DFT results

crystal, symmetry, case, functional, remark, result, measured
MgHg2S3, Cm, -, HSE06, -, calculated bandgap energy 1.38 eV, -
GaO5SrTa, C2/c, under uniaxial strain of +0.75% in the [010] direction, HSE06, -, calculated bandgap energy 5.19 eV, -
HfS2Se2V, P-3m1, -, rVV10, -, ΔHf -1.15 eV per atom, -
CsAuF6, R-3, -, r2SCAN, doubtful, mh* (harmonic average over directions) 6.725 m_e, -
C4H7BrINTe2, Cc, at p = 9 GPa, r2SCAN, -, calculated smallest direct gap 1.517 eV, -
Ti2Pd2AlSb, Ama2, at 2.5 GPa, r²SCAN0, -, calculated bandgap energy 1.70 eV, -
Hg3MgS4, Amm2, +2.4% [001]/[010] shear strain, HSE06, -, mean nearest-neighbour (NN) spacing 2.513 angstrom; minimum first-shell coordination distance d_min of Hg 2.550 angstrom; longest Hg bond length in the first coordination shell 2.573 angstrom, -
CoTa2W2, I4/mmm, -, LDA, not the ground state; doubtful, ΔHf -0.07 eV per atom, -
AlGaSb5Tl3, Imm2, "+1.6% (010) biaxial strain, out-of-plane dimension fixed", PBEsol, -, calculated bandgap energy 0.00 eV, -
Fe3Mn2Ni2, I4mm, -1% isotropic strain within the (110) plane, PBEsol, doubtful, strain perpendicular to the (110) plane 1.067 %, -
CaFeSi2, Cmcm, at the lattice parameters of CaFeGe2, PBEsol, -, total magnetic moment per atom 0.00 Bohr magnetons per atom, -
AgAs2Sc3Te2, P-4m2, at the lattice parameters of AgIn3As2Te2, HSE06, -, calculated bandgap energy 1.27 eV, -
HI, Fm-3m, at p = 1.5 GPa, r²SCAN+rVV10, -, reflectance at 589 nm 66.94 %; 589 nm refractive index 4.532; Im(ñ) at 589 nm 4.923; 193 nm refractive index 2.067; Im(ñ) at 193 nm 0.072, -
AgF6Pt, R-3, at p = 12 GPa, MVS, -, density of states within about 0.2 eV of the Fermi energy 0.972 states/eV per atom, -
HfPt2Se5Te, P3m1, -0.75% isotropic strain within the (0001) plane, r2SCAN, "doubtful: the average over energy may be far from the value at the Fermi level itself, and can even change the other way", density of states within about 0.2 eV of the Fermi energy 0.102 states/eV per atom, -
Ga4SSe3Te2, R3m, -, r²SCAN+D3(BJ), -, calculated bandgap energy 0.00 eV, -
WY2, I4/mmm, -, r2SCAN, -, average volume per atom 26.5 Å3/atom, -
Ni3Si2Ta, C2/m, -, HSE06, -, calculated bandgap energy 0.00 eV, -
CaCoO8S2, C2/m, parallel spin configuration, HSEsol, -, maximum local spin moment 2.745 μ_B, -
Co7Pd, P-6m2, -, MEAM (force field), -, minimum optical phonon frequency ω_min at the Γ point (imaginary modes negative) 127.9 1/cm, -
Mo3Pt3Co2, Pmm2, -, rMS-RPBEl, -, density of states within about 0.2 eV of the Fermi energy 0.795 states/eV per atom; spin polarization ratio near the Fermi energy -15.07 %; maximum local spin moment 1.706 μ_B, -
AgAlCd2Se4, Amm2, -, r²SCAN+D3(BJ), -, calculated bandgap energy 0.00 eV, -
In2Lu6N, Fm-3m, -, TM, -, density of states within about 0.2 eV of the Fermi energy 0.872 states/eV per atom, -
GaMg2O8Ti3, R-3m, -, SevenNet-0 (machine-learned potential), -, "elastic stiffness constant C44 51.87 GPa; isotropic Poisson ratio (VRH) 0.345; longitudinal wave speed cL in a polycrystal 7.344 km s⁻¹; speed of sound (shear waves, polycrystal) 3.569 km s⁻¹; Debye temperature from elastic constants 535.0 K", -
C3CsMnN3, Fm-3m, under uniaxial strain of -2.25% in the [111] direction, WC, -, total magnetic moment per atom 0.12 Bohr magnetons per atom, -
CoNi3, P-6m2, +1% biaxial strain in the (0001) plane, PBEsol, -, Fermi velocity averaged over the Fermi surface 2.377 10⁵ m/s; spin polarization ratio near the Fermi energy -77.28 %; maximum local spin moment 1.682 μ_B; energy difference ΔE with respect to the unstrained lattice 2.949 meV/atom; ⟨σ∥⟩ (tension positive) 4.345 GPa, "unstrained CoNi3 (Fm-3m): ordered moment 1.9 μB (for Co, neutron diffraction)"
LuTaS4, P2/m, -, BEEF-vdW, -, ΔHf -1.39 eV per atom, -
Al8As3Sb5, R3m, "R3m chemical order, 12% hetero-pairs", MACE-MPA-0 (machine-learned potential), -, ΔHf -0.25 eV per atom, -
Ag2GeS2Te, Imm2, +3% [001]/[100] shear strain, HSE06, -, mean nearest-neighbour (NN) spacing 2.386 angstrom; minimum first-shell coordination distance d_min of Te 2.648 angstrom; longest Te bond length in the first coordination shell 2.854 angstrom, -
CrGaSe3, P2_1/m, "collinear AFM, moments changing sign from one (010) plane to the next", HSE06, -, calculated smallest direct gap 1.705 eV; maximum local spin moment 3.158 μ_B, -
Cd3PbS3Se, R3m, -, r2SCAN, -, calculated bandgap energy 1.35 eV, -
CuPTe3, P4_2/mnm, -0.75% isotropic strain within the (001) plane, r2SCAN, -, density of states within about 0.4 eV of the Fermi energy 0.461 states/eV per atom; energy difference ΔE with respect to the unstrained lattice 0.673 meV/atom; ⟨σ∥⟩ (tension positive) -0.541 GPa, -